Compound; Space group; Case; Theory; Remark; Ionization energy [eV]
monoclinic HfZrS2Se2; P21/m; freestanding sheet, 1 layer; MS1; -; 6.1
tetragonal In2PbF4; I4/mmm; freestanding sheet, 3 layers; rVV10; -; 5.0
orthorhombic ordered GeSe0.5Te0.5; Pmc21; freestanding sheet, 2 layers; MS2; doubtful; 4.3
HfSn4S9Se; Cm; sheet, 2 layers; HSEsol; -; 6.8
monazite-type strontium selenate(001) slab; -; 10.4 Å film; PBEsol; -; 7.4
Hf2Sn3S9Se; Cm; sheet, 1 layer; HSEsol; -; 6.9
AgIBr2; C2/m; (100) surface, 7.4 Å film; PBEsol; -; 5.5
rhombohedral AcGaF6(11-20) slab; R-3m; 3.6 Å film; r2SCAN; -; 9.3
orthorhombic Hg2Zn3Se4Te(010) slab; Imm2; 4.2 Å film; GAM; -; 4.7
monoclinic ordered Mg0.4Cd0.6Te(100) slab; C2; 15.3 Å film; PBEsol; -; 5.3
tetragonal BaZnSe2(101) slab; P42/m; 4.3 Å film; HSE03+SOC; -; 5.5
ZrTi2Sn2Se10; -; freestanding sheet; PBEsol; -; 5.5
monoclinic MgMnF4(001) slab; C2/c; 7.3 Å film; PBEsol; -; 5.7
scandium aluminate; -; slab cut parallel to the (010) plane, about 8 Å thick (on the ordered crystal's own axes); SOGGA; -; 5.4
beta-silver aluminum oxide(100) slab; -; 13.4 Å film; PBEsol; -; 5.4
CsAgSe4; P212121; (010) surface, 8.9 Å film; PBEsol; doubtful: the cell's symmetry or starting geometry may have kept it from a lower structure; 4.2
hexagonal LiBa2CuP2(11-20) slab; P-6m2; 10.7 Å film; HISS; -; 3.5
Ga2SeS; -; As substituting for S in a sheet, 1 in 8; sX-LDA; doubtful; 6.3
monoclinic Ga3AlSeTe5(010) slab; Cm; 6.2 Å film; LDA; -; 5.3
beta-cobalt pyroarsenate(110) slab; C2/m; 9.9 Å film; r2SCAN; doubtful: the cells may differ in a second way, such as a distortion that only some of them made, so their differences needn't come from the stated change; 6.4
InGa2Te3; -; neutral Te vacancy (site 6 of 6) in a sheet, 36-atom cell; r²SCAN-L; -; 5.2
hexagonal LiBaP(11-20) slab; P63/mmc; 4.5 Å film; HSEsol; -; 2.2
orthorhombic KNa2P(100) slab; Pmmn; 4.9 Å film; PBEsol+D3(BJ); -; 2.1
monoclinic CuCdAlS3(010) slab; Cm; 3.8 Å film; HSE06; -; 6.2
HfZr2S3Se3; -; sheet; LDA; -; 6.0
WTiO4; P21; (001) surface, 5.1 Å film; HSE06; -; 6.9
orthorhombic Na3Ca2BiO6(001) slab; Fddd; 5.0 Å film; PBEsol; -; 3.9
monoclinic Cd5S2SeTe2(010) slab; Cm; 8.7 Å film; LDA; -; 5.7
iron tetraphosphide; -; slab cut parallel to the (110) plane, about 9 Å thick, with Sb for the outermost P; r2SCAN; -; 4.7
RbK2P; Fm-3m; (110) surface, 11.2 Å film; MS1; -; 2.3
trigonal HgZnSeTe(11-20) slab; P3m1; 6.4 Å film; HISS; -; 6.1
Pb2SSe; P4/nmm; (110) surface, 12.3 Å film; r2SCAN; -; 4.6